r2SCAN ΔSCF on r2SCAN+rVV10 geometries predicts that a C atom (in C8H24N4Ta; bonded to 3 H and N; one of 8 alike) of reacted Ta(NMe2)5 (split into C8H24N4Ta (on Ru) and C2H6N (on Ru)) on clean Ru(0001) surface (at a coverage of 0.99/nm²) (remark: not checked against measurements; other products may be lower) has a C 1s BE shift (adsorbate-free surface WF added, ref. C bonded to 3 H and N in PDMAT gas) of 0.06 eV. RPBE on r2SCAN geometries predicts that Cr incorporated on the Mo sublattice in Mo$_3$Al in Pm-3n (remark: not checked against measurements) has a Cr impurity formation energy, referenced to bulk Cr and bulk Mo of 0.45 eV. PW6B95-D3(BJ)//ωB97X-D3(BJ) predicts that the homogeneous gas reaction MoOF$_4$ + N$_2$H$_4$ → Mo(NH$_2$NH)(OH)F$_4$ (addition route) (remark: not checked against measurements) has an enthalpy of reaction at 298 K of -17.5 kJ mol⁻¹. DD-r2SCAN predicts that Na incorporated on the Al sublattice in sapphire (alumina) (N↑ − N↓ equivalent to 2 μB at q = 0 and 1 μB at q = -1) (remark: from an extrapolated curve; such barriers missed their lab check, and real ones can be far lower) has a classical hole capture barrier at charge -1 from the configuration coordinate diagram of 0.11 eV. HSE06 + one-dimensional multiphonon theory gives Pt incorporated on the Zn sublattice in ZnO (zinc oxide) (N↑ − N↓ equivalent to 2 μB at q = +2 and 1 μB at q = +1) (remark: the spin is unsure; the carrier changes its orbital on the way; such values missed their lab check badly, and real capture can be far faster) a direct multiphonon hole capture cross-section at room temperature, charge state +1 of 2.3e-17 cm², a direct multiphonon hole capture cross-section at 150 K, charge state +1 of 3.9e-18 cm², a direct multiphonon hole capture cross-section at 450 K, charge state +1 of 4.8e-17 cm², a direct multiphonon hole capture coefficient at room temperature for the defect in charge state +1 of 2.1e-10 cm³/s and a thermal activation energy of σ$_p$ near 300 K, hole capture by the defect in charge state +1 of 0.05 eV. LAK on r2SCAN geometries predicts that an O atom (bonded to 1 In and 3 Zn; 2.75 Å from the defect) at an O vacancy holding one H (charge -1; as H on metal; the missing O was bonded to 3 In and 1 Zn; nearest metals In at 2.0 Å, In at 2.1 Å, Zn at 2.4 Å, Zn at 3.2 Å and Zn at 3.2 Å) in amorphous 2:1:3 indium-gallium-zinc oxide (remark: such values missed their lab check; a learned potential made the glass; it may ionize in a larger cell; metals trap two of the electrons, and in HSE06 such forms are almost never as stable as charge +1; includes a lasting rearrangement of the glass) has an oxygen-17 quadrupolar coupling C_Q of -1.51 MHz. RPBE at r2SCAN's lattice predicts that a pair made of Ti incorporated on the Hf sublattice and Si incorporated on the Hf sublattice in ferroelectric orthorhombic hafnium oxide (C1 geometry, q = -1) has a mean Si–O distance over 3 neighbors of the defect Si atom in a 96-site cell with one k-point of 1.793 Å. r2SCAN+rVV10 gives Ru solute at the Ir(111)∥BLG coincidence-lattice interface (interfacial area of 0.83 nm² per solute, 13:16 surface-cell matching, rotated 13.9°, strains of -0.5% and -0.5% applied to the graphene) (remark: not checked against measurements; an idealized interface, with no sites tried inside the graphene) a free-surface segregation energy of a solute from a substitutional site in bulk Ir to the Ir fracture surface (negative if bound) of -0.11 eV. DFT (r2SCAN) predicts that Ge diffusion along the Ir(111)/Ti-terminated TiN(111) coincidence interface (surface cell ratio 16:13, misorientation 13.9°, ε1 = 0.8% and ε2 = 0.8% in TiN) (remark: this method missed its lab check; an idealized interface) has an energy difference between substitutional Ge and the most stable state of Ge there of 0.00 eV. PBEsol on r2SCAN+rVV10 geometries gives a slab model of the monoclinic ZrO$_2$ (001) surface (P21/c, free-standing, 6 cation layers) (2x1 cell, bare film, Y-doped at 2 Zr sites with 1 O vacancy, cell area 54 Å², dopants in the 2nd cation layer) (remark: the same calculation in r2SCAN+rVV10 missed its lab check; includes a lasting rearrangement of the host; the doped film is only metastable with the dopants in the middle) a segregation energy of Y dopants from mid-film sites (negative if energetically favourable) of -0.514 eV per Y. rev-vdW-DF2 gives the reaction Rh(CH2CHCHCH2)(Cp)* → Rh(Cp)* + CH2CHCHCH2* on Rh(211) precovered with 7.3 CO per nm² (lateral cell area: 1.78 nm²) (remark: this method missed its lab check on clean surfaces' barriers; the saddle has no imaginary mode on a rigid slab; a lower path may have been missed) a forward activation barrier from the adsorbed reactant of 0.14 eV and a TS energy vs. gas-phase reactant of -2.97 eV. DFT (PBEsol) gives the band of the Hf-O stretch of OH bonded to Hf (mixed with the bend of OH bonded to Hf; the 2nd highest in wavenumber of 3 such; one mode per cell) at the reacting site before the step Hf-O-H* + InMe3 → Hf-O-InMe2* + CH4 (earlier: HfCl4 binds at O-H and loses Cl as HCl, then H2O replaces the grafted group's Cl with OH, releasing HCl (three times)) on hydroxylated α-cristobalite SiO$_2$(101) (single silanols, 4.9 OH/nm²) (A$_{cell}$ = 1.6 nm²) an average length of the stretching bonds of 1.993 Å. RPBE//rev-vdW-DF2 gives the NiSi(010) surface step SiCl$_3$CH$_3$(ad) → SiCl$_2$CH$_3$(ad) + Cl(ad) (Ni/Si-terminated, cell edges b < a < c) (remark: not checked against measurements) a ΔE of reaction with adsorbates at infinite separation of -0.68 eV. DD-PBE0 on HSE06 geometries gives La on Zr's site next to Sr on Hf's site in HfZrO4 in Pc (polar orthorhombic phase, Hf and Zr in alternate (001) planes, charge 0, spin 1/2, about C1 symmetry, nucleus: Zr with 7 O at 2.11 to 2.19 Å, 2.14 Å from the atom with the most spin) (remark: the defect's images may have set the spin's place; the isotropic part is numerically unsure by about 3 MHz; the isotropic part lacks core polarization) an isotropic hyperfine parameter a for zirconium-91 of 8.40 MHz. DFT (r2SCAN) gives an O vacancy near the interface of HfO2/SiO2 on Si(001) (model 2) (1.1 Å into the amorphous HfO2 from interface 3, the second interface of SiO2 with HfO2, at a site bonded to 2 Hf + 1 Si) (remark: one site in one model; shallow levels aren't counted; includes a wider rearrangement of the stack; a lower structure may be missing) a charge state of lowest formation energy with E$_F$ at the silicon valence band edge of 2 e and a stable charge state at the Si CBM of 0.00 e. transition-state theory on ωB97M-V//PBE0-D3(BJ) predicts that the gas-phase reaction Co(Me-amd)3 + H2O → Co(OH)(Me-amd)2 + HMe-amd (Me-amd: N,N'-dimethylacetamidinato) (remark: not checked against measurements; the saddle lies below the separated products; the products need a change of spin; the barrier from the reactants' complex may be much higher) has a log10(k′/s⁻¹), with k′ the pseudo-first-order rate constant at 100 Pa co-reactant and 200 °C of -2.5, a log10(k′/s⁻¹), with k′ the pseudo-first-order rate constant at 100 Pa co-reactant and 300 °C of -1.5 and a log10(k′/s⁻¹), with k′ the pseudo-first-order rate constant at 100 Pa co-reactant and 400 °C of -0.8. DD-PBE0 on r2SCAN geometries gives an extra Al atom in hydrogenated amorphous silicon carbonitride (SiCN:H) with 21% H (charge 0, mean over cells) (remark: not checked against measurements; the glass is a bond-switching model; the guest binds to a flaw of the glass in some cells) a ΔE‡ for 10 Å migration from the lowest-energy site of 4.75 eV. DFT (r2SCAN) gives an O atom (bonded to 3 In and 1 Zn; 3.22 Å from the defect) at interstitial H (charge -1; as H on metal; nearest metals In at 1.9 Å, Zn at 2.0 Å, In at 2.2 Å, In at 3.2 Å and In at 3.2 Å) in In-Zn-O in the amorphous phase (In:Zn at. ratio 1:2) (remark: not checked against measurements; a learned potential made the glass; usually not the lowest form at this charge; without the cell's charged background, about 0.2 eV higher per unit of positive charge; with the core hole its sign may differ) an O 1s binding energy shift without final-state effects, relative to the O average in the defect-free film of -0.06 eV and an O 1s binding energy shift in the initial-state approximation, relative to the same atom without the defect of -0.05 eV. LAK on r2SCAN geometries gives a Ga atom (with a share of the trapped electrons; neighbours O at 1.88, 1.91 and 1.94 Å; nearest metal Ga at 2.50 Å; 1.63 Å from the defect) at an O vacancy (charge 0; the missing O was bonded to 3 Ga; nearest metals Ga at 1.5 Å, Ga at 1.6 Å, Ga at 2.1 Å, Ga at 3.2 Å and Ga at 3.4 Å) in am-Ga$_2$O$_3$ (remark: such values missed their lab check; a learned potential made the glass) a ⁷¹Ga quadrupole coupling constant (C_Q) of -15.1 MHz and a quadrupolar asymmetry parameter η$_Q$ of 0.61. ωB97M-V/SMD//B3LYP-D4 with no outer waters gives aqueous [Sn(C2O4)(OH)3(H2O)]⁻ (distorted octahedral, singlet, ligand bound by 2 carboxyl O; ligand, in any protonation state: oxalate) a Sn charge in Knizia's intrinsic atomic orbital scheme of 1.97 e, an IAO partial charge summed over the oxalate ligand of -1.43 e, a mean IAO partial charge on the OH ligands of -0.57 e, an intrinsic atomic orbital (IAO) charge of the aqua ligand of 0.17 e and a partial charge on the most positive H atom from intrinsic atomic orbital analysis of 0.439 e. DFT (PBEsol) gives the Si-for-Mo substitution at the coincidence interface of O-terminated α-quartz SiO$_2$(0001) on tetragonal MoSi$_2$(110) (Γ = 1/1.59 nm⁻² (antisite atoms), 9:7 surface-cell registry, azimuthal rotation 19°, SiO$_2$ strained 4.4% and 4%) (remark: not checked against measurements; an idealized interface, with no sites tried inside the SiO2; the partner has distorted) a min E$_{seg}$ vs. substitutional solute in bulk MoSi$_2$ (E$_{seg}$ < 0: segregation favored) of -5.86 eV. DD-PBE0 on HSE06 geometries gives interstitial Mg in diamond cubic Si in Fd-3m (charge +1, spin 1/2, about Td symmetry, nucleus: Si with 4 Si at 2.35 to 2.36 Å, 7.09 Å from the atom with the most spin, mean of 12 alike) (remark: probably depends on the cell's size; sensitive to the k-mesh; the isotropic part lacks core polarization) an isotropic HFCC of ²⁹Si of -2.21 MHz and an anisotropic ²⁹Si hyperfine constant b (A∥ = a + 2b) of -0.25 MHz. transition-state theory with Eckart tunneling on ωB97M-V//ωB97X-D3(BJ) predicts that the gas-phase ligand exchange Nb(CH3)3F2 + Al(CH3)3 → Nb(CH3)4F + Al(CH3)2F (remark: not checked against measurements) has a common logarithm of the limiting high-pressure reaction probability per collision at 100 °C of -8.2, a common logarithm of the limiting high-pressure reaction probability per collision at 200 °C of -7.7, a common logarithm of the limiting high-pressure reaction probability per collision at 300 °C of -7.3 and a common logarithm of the limiting high-pressure reaction probability per collision at 400 °C of -7.0. LC-ωPBE-D3(BJ)/SMD//B3LYP-D4 predicts that NH$_2$O⁻-mediated Ge–Si bond scission in the SiGe model cluster GeH$_2$(OH)-SiH$_3$ in water (1 M etchant, 3 more waters treated explicitly, associative channel) (remark: this method missed its lab check; the change with temperature is unreliable; ωB97M-V's barriers for Ge and SiGe are far above those from measured etch rates) has a log10 of the Eyring rate constant per bond (s⁻¹) at 80 °C and 1 M etchant of -2.9. r2SCAN with HSE06 band edges gives Co in an interstitial position in rutile germanium dioxide in P4$_2$/mnm (using elemental reference phases for the atomic chemical potentials) (remark: a lower state may be missing; not checked against measurements) an E$_{form}$ (E$_F$ at midgap) of 1.94 eV and a ground-state defect charge for E$_F$ − E$_V$ = E$_g$/2 of 2 e. DFT (r2SCAN) predicts that an In atom (bonded to 5 O; 2.84 Å from the defect) at an O vacancy (charge +2; the missing O was bonded to 3 In; nearest metals In at 2.4 Å, In at 2.6 Å, In at 2.8 Å, In at 2.8 Å and Ga at 2.9 Å) in In-Ga-O in the amorphous phase (In:Ga at. ratio 3:1) (remark: such values missed their lab check, which had only other elements; a learned potential made the glass) has a C_Q(¹¹⁵In) of 267 MHz and a quadrupolar asymmetry parameter η$_Q$ of 0.79. ωB97M-V/SMD//B3LYP-D4 predicts that TS2 for the aqueous HCl cleavage of the Nb-N bond in the NbO(OH)2-NHNbO(OH)2 cluster modelling an oxidized Nb nitride surface (3 further explicit waters, etchant at 1 mol/L, its parts already together, a path on which the metal first binds the new group; at this point: Nb-N breaks and H transfer) has a WBI of the Nb–N bond to the leaving group of 0.06, a net atomic charge of the niobium centre from intrinsic atomic orbitals of 1.75 e and an IAO atomic charge on the departing N atom of -0.90 e. PBEsol ΔSCF on r2SCAN+rVV10 geometries gives an O atom (in C4CoO4; bonded to C; O-C 1.15 Å; one of 6 alike) of reacted Co2(CO)8 (split into 2 × C4CoO4 (on Co and Si)) on bare CoSi2(111), ending in a Si-Co-Si trilayer (coverage 0.91 per nm²) (remark: not checked against measurements; other products may be lower) a ΔE$_B$(O 1s) + Φ(adsorbate-free surface), relative to the average over 6 O bonded to C in gaseous Co$_2$(CO)$_8$ of -2.21 eV. DD-PBE0 on HSE06 geometries gives Zr incorporated on the Al sublattice in AlN (aluminum nitride) (charge -1, spin 1, about C3v symmetry, nucleus: Zr with 5 N at 2.14 to 2.66 Å, part of the defect and with the most spin) a site spin magnetisation (Voronoi-cell integration) of 1.076 electrons. harmonic transition-state theory on RPBE//rev-vdW-DF2 gives the splitting of surface-bound SiH$_3$CH$_3$ into adsorbed SiH$_2$CH$_3$ and one hydrogen adatom on the silicon-terminated (10-12) face of NbSi$_2$ precovered with 6.5 bromine atoms per square nanometer (lateral cell area: 1.53 nm²) (remark: the surface itself rearranges; an adsorbed state may be short-lived; the reactant is unbound in this method, so this means little) a log10 of the forward rate constant in s⁻¹ at 200 °C of -0.8, a log10 of the forward rate constant in s⁻¹ at 300 °C of 1.2 and a log10 of the forward rate constant in s⁻¹ at 400 °C of 2.7. r2SCAN+rVV10//rev-vdW-DF2 predicts that Ni(iPr-amd)2* → Ni(CH$_3$CH(CH$_3$)NC(CH$_3$)NC(CH$_3$)CH$_3$)(iPr-amd)* + H* on Al/Ni-terminated NiAl(110) in the presence of 1.8 preadsorbed CH$_3$CH(CH$_2$)CH$_3$ per nm² (1.64 nm² cell, iPr-amd: N,N'-diisopropylacetamidinate) (remark: the same calculation in rev-vdW-DF2 missed its lab check on clean surfaces' barriers) has a forward activation barrier from the adsorbed reactant of 1.26 eV. hybrid DFT (HSE06) gives P incorporated on the O sublattice in c-indium oxide (charge +2, spin 1/2, about C1 symmetry, nucleus: O with 4 In at 2.13 to 2.25 Å, 2.95 Å from the atom with the most spin) (remark: this charge is never the stable one) a p-projected spin magnetization within the atom's PAW sphere of 0.039 electrons.